We ran r²SCAN on Ni2B in I4/mcm and found that its density of states within about 0.2 eV of the Fermi energy is 0.579 states/eV per atom.

We ran GGA-PBEsol on Cd6S4TeSe in Cm and found that its polycrystalline P-wave velocity is 3.834 km/s, its aggregate shear-wave velocity V_S is 1.755 km/s and its Debye temperature derived from elastic moduli is 197.2 K.

We ran GGA-PBEsol on tetragonal Cs₂SeF₂Cl₄ in I4/mmm, #139 (uniaxial [110] strain of +0.75%) and found that its E_strained − E_unstrained is 0.063 meV atom⁻¹ and its uniaxial tensile stress (negative in compression) is 0.097 GPa.

When tetragonal WMoSi₄ in P4/mmm, #123 is calculated with SevenNet-0 (machine-learned potential), the E_f is -0.49 eV atom⁻¹.

When rhombohedral SnTe₂ in R3̄m, #166 is calculated with r²SCAN+D3(BJ), the calculated band gap is 0.00 eV.

When Ti2CuGe in P4/mmm is calculated with RPA@r²SCAN, the E_f is -0.37 eV atom⁻¹.

When rhombohedral CdGaSbS in R3m, #160 is calculated with HSE, the calculated band gap is 0.87 eV.

When Na2CdPbS2Se2 in Fmm2 is calculated with r²SCAN, the min. optical phonon freq. at Γ (imag. as negative) is 39.71 1/cm.

When tetragonal RuAgZn₂ in P4/mmm, #123 is calculated with r²SCAN (remark: without LO-TO splitting), the top zone-centre optical mode is 233 1/cm.

When monoclinic ZnPt₂Si₂ in C2/m, #12 is calculated with r²SCAN, the density of states within about 0.4 eV of the Fermi energy is 0.250 states/eV per atom.

We ran HSE on TaNiSi in F-43m (at 10 GPa) and found that its calculated band gap is 0.00 eV.

We ran LDA+U on rhombohedral Ge₄S₃Te in R3m, #160 and found that its volume per atom is 23.0 Å³ per atom.

When orthorhombic LiSi₂As₃ in Imm2, #44 is calculated with r²SCAN (remark: without LO-TO splitting), the top zone-centre optical mode is 423 1/cm.

We ran r²SCAN+rVV10+SOC on NaLaOsH6 in F-43m and found that its hole effective mass (harmonic mean over directions) is 2.818 m_0.

When hexagonal Sc₃Pb in P6₃/mmc, #194 is calculated with r²SCAN, the C33 is 111.9 GPa, the C44 is 44.75 GPa, the ν_H is 0.295, the polycrystalline P-wave velocity is 4.253 km/s, the aggregate shear-wave velocity V_S is 2.295 km/s and the Debye temperature derived from elastic moduli is 266.1 K.

We ran HSEsol on rhombohedral B₂PSb in R3m, #160 (+1.5% (0001) biaxial strain) and found that its calculated lowest direct band-gap energy E_dir is 1.984 eV.